Computed values

Compound, Symmetry, System, Functional, Remark, E_surf [J/m^2]
Y2Cr2C3 (010) surface, C2/m, 8.4 Å slab, HSE, doubtful: it includes the strain energy of another functional's geometry, 2.01
MgZrSe2, P63/mmc, "(11-20) surface, 9.3 Å film", SG4, doubtful: it includes the strain energy of another functional's geometry, 1.25
Ag4Cu3Al (11-20) surface, R3m, 7.0 Å slab, r2SCAN+SOC, doubtful: it includes the strain energy of another functional's geometry, 1.11
α-RuP4 (010) surface, -, 7.0 Å slab, HSE, -, 1.98
Ba4AsSe2, Cmcm, "(110) surface, 8.7 Å film", GGA-PBEsol, -, 0.49
NbRuRhAl (110) surface, P4mm, 4.2 Å slab, r²SCAN, -, 2.15
CePdP (11-20) surface, P63/mmc, 4.1 Å slab, PET-OMat-S (machine-learned potential), -, 0.99
Zr5Zn4Ga (110) surface, P4/mmm, 4.4 Å slab, HSE, doubtful: it includes the strain energy of another functional's geometry, 1.65
Pd4Cu5 (110) surface, I4/mmm, 22.6 Å slab, GGA-PBEsol, -, 1.83
Ba9Ga4 (110) surface, I4/m, 9.4 Å slab, HISS, doubtful: it includes the strain energy of another functional's geometry, 0.48
YAgSe2 (11-20) surface, P-3m1, 16.1 Å slab, DFT-LDA, doubtful: it includes the strain energy of another functional's geometry, 0.74
SnHgS2 (100) surface, P-1, 11.2 Å slab, TM, doubtful: it includes the strain energy of another functional's geometry, 0.33
SrCo2Ga2, I4/mmm, "(100) surface, 6.2 Å film", r²SCAN, -, 1.08
Ba2Mg2Ga (001) surface, C2/c, 11.2 Å slab, SevenNet-0 (machine-learned potential), -, 0.31
Ni7Cu3 (100) surface, C2/m, 12.3 Å slab, EAM (force field), -, 1.86
Ga3PAs2 (110) surface, C2221, 15.9 Å slab, r2SCAN+SOC, doubtful: it includes the strain energy of another functional's geometry, 1.18